KYbBr3 (Pm-3m)
functional: PBEsol
remark: doubtful: two programs disagree under PBEsol; 4f levels left out
computed energy gap: 3.88 eV

MoS3 (Pnma), +1.2% biaxial strain in the (001) plane
functional: B3LYP
computed energy gap: 1.92 eV

Sn3Se4 (P21/c)
functional: N12-SX
computed energy gap: 0.00 eV

C2MgN2Se2 (P21/c), at 1.5 GPa
functional: HSE12s
computed energy gap: 3.94 eV

Lu3PdNi2 (P4/mmm)
functional: HSE06
computed energy gap: 0.00 eV

HfTiSSe3 (Pm)
functional: N12-SX
computed energy gap: 0.51 eV

CH7N7O4 (Pc), +3.6% biaxial strain in the (001) plane, other dimensions held
functional: r2SCAN0
computed energy gap: 5.04 eV

VNbO5 (P4/nmm), under uniaxial strain of +1.5% in the [100] direction
functional: optB88-vdW
computed energy gap: 1.24 eV

Ga2BiSb (P-4m2), ordered P-4m2 structure with 33% unlike-atom pairs
functional: r²SCAN
computed energy gap: 0.00 eV

Be2BO3H (R-3c), -3% (0001) biaxial strain
functional: HSEsol
computed energy gap: 7.69 eV

Bi2TaAsO8 (P2/c)
functional: LC-ωPBE
computed energy gap: 9.71 eV

CoFe3Ni4 (P4/mmm), +1.5% [100]/[001] shear strain
functional: PBEsol
computed energy gap: 0.00 eV

Fe2Pt3Ni2 (Cm), -2% biaxial strain in the (010) plane
functional: PBEsol+DMFT
computed energy gap: 0.00 eV

Ta2HgBr6 (C2/m)
functional: HSE03
computed energy gap: 0.00 eV

CH4P2Te (P2_12_12), at a pressure of 0.5 GPa
functional: rVV10
remark: doubtful: the gap is so narrow that the bands may be crossed or inverted
computed energy gap: 0.11 eV

rubidium dibromoiodide (R-3m), under uniaxial strain of -1.2% in the [0001] direction
functional: HSE06
computed energy gap: 3.09 eV

indium monotelluride, nanosheet, constrained to the InSe lattice
functional: HSE06@PBE
computed energy gap: 1.80 eV

In4GeS3 (I4/mmm)
functional: MS-PBEl
computed energy gap: 0.00 eV

ZnAg3 (Pm-3m)
functional: HSE06
computed energy gap: 0.00 eV

In3Al2BP6 (P3m1), at a pressure of 3 GPa
functional: HSE06
computed energy gap: 0.61 eV

Hg4SnS4Te (R3m)
functional: HSE06
computed energy gap: 0.00 eV

Tl2Cu2ZrSe4 (C2/m), -1% (001) biaxial strain
functional: HSE06
computed energy gap: 0.87 eV

BaLiBi (P63/mmc), +3.6% shear strain between [0001] and [1-100]
functional: sX-LDA
computed energy gap: 0.69 eV

manganese pyrophosphate (P2_1/c)
functional: PBEsol
computed energy gap: 1.71 eV